Computed values

Formula & Symmetry & Case & Theory & Remark & Result \\
\hline
BiAlN2 & R-3m & external pressure of 12 GPa & DFT-PBEsol & - & DOS within ~0.2 eV of E_F 0.117 states/eV per atom \\
TaWC & P3m1 & in the unit cell of HfWC & rev-vdW-DF2 & - & DOS within ~0.2 eV of E_F 0.363 states/eV per atom; average Fermi velocity 6.532 10⁵ m/s \\
LuS & P6_3mc & - & revPBE & - & DOS within ~0.2 eV of E_F 1.482 states/eV per atom; average Fermi velocity 1.991 10⁵ m/s \\
In2Ni3Sn2 & C2/m & - & AM05 & - & DOS within ~0.2 eV of E_F 0.573 states/eV per atom \\
MnFeNi6 & P4/mmm & under biaxial strain of +0.5% in the (001) plane & SCAN & - & DOS within ~0.2 eV of E_F 0.436 states/eV per atom; electron spin polarization in an energy window around E_F -33.52 %; highest spin moment of any atom 3.623 μB \\
AgCuSn & I4/mmm & - & DFT (r2SCAN) & - & DOS within ~0.2 eV of E_F 0.305 states/eV per atom \\
NaFe2O3 & P-3m1 & - & DFT-PBEsol & not the ground state; doubtful & DOS within ~0.2 eV of E_F 0.405 states/eV per atom; electron spin polarization in an energy window around E_F -80.54 % \\
MoVSe4 & P-6m2 & in the unit cell of MoVS4 & DFT-PBE & - & DOS within ~0.2 eV of E_F 0.309 states/eV per atom; electron spin polarization in an energy window around E_F -18.02 %; highest spin moment of any atom 0.887 μB \\
InVP2I2 & P-6m2 & -0.5% biaxial strain in the (0001) plane & PBE+D3(BJ) & - & DOS within ~0.2 eV of E_F 0.452 states/eV per atom; total energy per atom referenced to zero strain 0.549 meV atom⁻¹; mean biaxial stress (tension positive) -0.653 GPa \\
GeSi3C3Sn & P3m1 & - & DFT-PBE & - & DOS within ~0.2 eV of E_F 0.143 states/eV per atom \\
Fe3Co3Zn2C2 & P4mm & - & WC & - & DOS within ~0.2 eV of E_F 0.721 states/eV per atom; electron spin polarization in an energy window around E_F -67.01 %; highest spin moment of any atom 1.365 μB \\
GaPbTe & R-3m & - & DFT (LDA) & - & DOS within ~0.2 eV of E_F 0.537 states/eV per atom \\
NbMoN2 & P-6m2 & biaxially strained by +2% in the (0001) plane, cell otherwise fixed & DFT-PBE & - & DOS within ~0.2 eV of E_F 0.500 states/eV per atom; average Fermi velocity 3.611 10⁵ m/s; total energy per atom referenced to zero strain 19.48 meV atom⁻¹; mean biaxial stress (tension positive) 14.11 GPa \\
Ti2ZrMoC4 & C2/m & biaxially strained by +2.25% in the (001) plane, cell otherwise fixed & DFT-PBE & - & DOS within ~0.2 eV of E_F 0.361 states/eV per atom \\
TaNbC2 & R-3m & - & DFT-PBEsol & - & DOS within ~0.2 eV of E_F 0.332 states/eV per atom; average Fermi velocity 7.574 10⁵ m/s \\
HfTiIr2Si4 & Pm & - & rVV10 & - & DOS within ~0.2 eV of E_F 0.568 states/eV per atom \\